| Formula | Symmetry | System | Theory | Remark | Result |
|---|---|---|---|---|---|
| reaction Al(Me-amd)(CH3)2* → Al(Me-amd)(CH3)* + CH3* on Rh(111) | - | Me-amd: N,N'-dimethylacetamidinate | harmonic transition-state theory on rev-vdW-DF2 | this method missed its lab check on barriers | 200 °C forward rate constant, log10(k/s⁻¹) 10.5; 300 °C forward rate constant, log10(k/s⁻¹) 10.9; 400 °C forward rate constant, log10(k/s⁻¹) 11.2; log10(k_rev/s⁻¹) at 300 °C, per site at unit coverages 6.5; log10 of the reaction probability per gas-surface collision at 300 °C 0.0 |
| bare α-Al2O3(0001) | - | C atom (bonded to 2 H, C and Ga; one of 2 alike) of intact adsorbed GaEt3, coverage 0.73 per nm² | HSE06 ΔSCF on r2SCAN+rVV10 geometries | its lab check passed, but had no case like this; at best metastable, as a reacted form is lower | C 1s binding energy (referenced to the vacuum level of the adsorbate-free surface, calibrated to one measured line) 289.23 eV |
| gas-phase reaction MoOCl4 + Si(OH)(CH3)(OSiH3)2 → Mo(OSi(CH3)(OSiH3)2)(OH)Cl4 | - | second reactant: a molecular model of a silanol beside a methyl; surface modeled: a low-k organosilicate | transition-state theory with Eckart tunneling on ωB97M-V//ωB97X-D3(BJ) (ωB97X-V for some structures) | not checked against measurements | log10(k∞/k_coll) at 100 °C -20.5; log10(k∞/k_coll) at 200 °C -17.8; log10(k∞/k_coll) at 300 °C -16.0; log10(k∞/k_coll) at 400 °C -14.7 |
| SiH2F adsorbed on Ir(211) | - | - | RPBE//rev-vdW-DF2 | the same calculation in rev-vdW-DF2 missed its lab check; a pose with a barely broken bond is lower; some starts fell apart, so it may be short-lived | reaction energy to form it from the gases HF, SiH4 and H2 -1.91 eV |
| rutile SnO2 | P4_2/mnm | O vacancy defect, most favourable atomic arrangement for each defect charge | HSE06 | the supercell may bias an open shell's anisotropy; not checked against measurements | (+1/0) charge transition level above the VBM at -1.5% hydrostatic volume change 2.446 eV; (+1/0) charge transition level above the VBM at +1.5% hydrostatic volume change 2.476 eV; CTL (+1/0) referenced to the valence band edge, +2% in-plane biaxial strain on (001) 2.389 eV; CTL (+1/0) referenced to the valence band edge at -1% strain, uniaxial loading along [100] 2.472 eV; CTL (+1/0) referenced to the valence band edge at +1% strain, uniaxial loading along [100] 2.466 eV |
| the reaction Ru(chd)(CO)3* → Ru(cyclo[CH2CHCHCHCHCH])(CO)3* + H* on Ru(0001) precovered with 10.1 O per nm² | - | 1.59 nm² cell, chd: 1,3-cyclohexadiene | RPBE//rev-vdW-DF2 | this method puts whole depositions too far uphill | ΔrE for separately adsorbed species -0.32 eV |
| bcc Ta(110) / C11b MoSi2(110) junction | - | sequence from the lowest layer up, 7:3 near-coincidence of surface cells, strains within 1.6%, 6° rotation between one crystal's close-packed rows and the next's | PBEsol with spin–orbit coupling + Landauer transport | the same calculation in r2SCAN missed its lab check on sharp joins of pure metals; an idealized interface; sensitive to the cell, as the crystal has few channels | Sharvin-corrected specific resistance 7.79 fΩ m²; R̄ (incident from bottom Ta) 95.4 %; mean interface reflection probability for electrons from the upper MoSi2 31.4 %; Landauer conductance per unit cross-sectional area 0.08128 ×10¹⁵ S/m² |
| gaseous SnHI | - | name: hydridoiodotin | ωB97X-D3(BJ) | - | vibrational zero-point energy 0.160 eV |
| gas-phase ligand exchange BCl3 + Al(N(CH3)2)3 → BCl2N(CH3)2 + Al(N(CH3)2)2Cl | - | - | ωB97M-V//ωB97X-D3(BJ) | - | κ_Eckart (highest TS, 100 °C) 1; κ_Eckart (highest TS, 200 °C) 1; κ_Eckart (highest TS, 300 °C) 1; κ_Eckart (highest TS, 400 °C) 1 |
| the gas-phase dissociation Mo(CO)(PF3)⁺ → Mo(CO)⁺ + PF3 | - | - | ωB97M-V//ωB97X-D3(BJ) | not checked against measurements; a ground state's spin is unsure | ΔE of dissociation at 0 K 0.91 eV |
| bare monoclinic HfO2(001) | - | C atom (in CH3O; bonded to 3 H and O) of reacted MeOH (split into CH3O (on Hf) and H (on O)), coverage 0.95 per nm² | r2SCAN ΔSCF on r2SCAN+rVV10 geometries | not checked against measurements; the surface is metastable, as it has a lower form; other products may be lower | binding-energy shift of the C 1s XPS peak relative to C attached to 3 H and one O in gaseous methyl alcohol -0.73 eV; initial-state part of the C 1s shift (relative to C bonded to 3 H and O in gaseous MeOH) 0.76 eV; final-state (screening) part of the C 1s shift (relative to C bonded to 3 H and O in gaseous MeOH) -1.49 eV |
| intermediate species in the vapor-phase ligand exchange of RuCl4 with BH3 producing RuHCl3 and BH2Cl | - | singlet, with both the reactant and the product bonds | PBE0-D3(BJ)//ωB97X-D3(BJ) | not checked against measurements; a ground state's spin is unsure | relative enthalpy ΔH at 298 K (isolated reactants taken as zero) -110.6 kJ/mol |
| amorphous In-Ga-Zn-O (In:Ga:Zn = 1:1:2) | - | O atom (bonded to 1 In, 1 Ga and 1 Zn; 3.15 Å from the defect) at an O vacancy (charge +2; the missing O was bonded to 2 In and 2 Zn; nearest metals Zn at 1.7 Å, In at 2.6 Å, Ga at 3.0 Å, Zn at 3.1 Å and Zn at 3.2 Å) | r2SCAN | such values missed their lab check; a learned potential made the glass; includes a lasting rearrangement of the glass | ¹⁷O C_Q 7.04 MHz; ηQ 0.29 |
| reaction Al(CH3CH(CH2)CH3)2(Cp)* → Al(CH3CH(CH2)CH3)(Cp)* + CH3CH(CH2)CH3* on Al-terminated θ-CuAl2(001) | - | - | r2SCAN+rVV10//rev-vdW-DF2 | this method puts whole depositions too far uphill; a bond is so stretched that an adsorbate may be little more than its pieces | ΔrE for separately adsorbed species -0.24 eV |
| low-density a-InGaZnO4 (ρ = 4.75 g/cm³) | - | O atom (bonded to 1 In and 2 Ga; 3.07 Å from the defect) at interstitial H (charge -1; as H on metal; nearest metals Zn at 1.7 Å, In at 2.2 Å, In at 2.2 Å, Ga at 2.9 Å and In at 3.3 Å) | r2SCAN | not checked against measurements; a learned potential made the glass; usually not the lowest form at this charge; includes a lasting rearrangement of the glass; without the cell's charged background, about 0.2 eV higher per unit of positive charge; with the core hole its sign may differ | initial-state contribution to the O 1s binding energy shift from the average over O atoms in the defect-free film 0.38 eV; initial-state O 1s core-level shift (CLS) from the same atom's binding energy in the pristine structure -0.06 eV |
| CH3 on the Al-terminated (110) surface of Al3Ti | - | - | rev-vdW-DF2 | - | vibrational zero-point energy change accompanying adsorption 0.13 eV; q_Bader(ads) -0.71 e; ΔΦ upon adsorption (1 adsorbate per 1.4 nm²) 0.11 eV; wavenumber of the stiffest harmonic adsorbate mode 3008 cm⁻¹ |